Mo$_3$S$_2$Te$_4$ (P3m1, trigonal), under 4.5 GPa pressure by r2SCAN+D3(BJ) → average volume per atom 21 Å³/atom
Lu$_2$Sc$_6$SbAs$_7$ (Imm2, orthorhombic) by MS-B86bl → average volume per atom 22 Å³/atom